Calculated properties

GGA-PBEsol gives perovskite potassium zinc trifluoride (Pm-3m, cubic) (at a pressure of 6 GPa) a lowest optical phonon at the zone centre (negative if imaginary) of 141.0 cm⁻¹.

GGA-PBEsol predicts that orthorhombic ruthenium diboride has an energy of formation of -0.32 eV/atom.

PET-OMAD-S (machine-learned potential) gives SnZrSe4 (I-4) an elastic constant C44 of 8.91 GPa, a Poisson's ratio (Hill average) of 0.334, a longitudinal speed of sound in a polycrystal of 1.857 km/s, a transverse speed of sound in a polycrystal of 0.927 km/s and an elastic Debye temperature of 99.30 K.

PET-OMAD-S (machine-learned potential) predicts that InAl3P4 (R3m, rhombohedral) (remark: without LO-TO splitting) has a top optical phonon of 451 cm-1.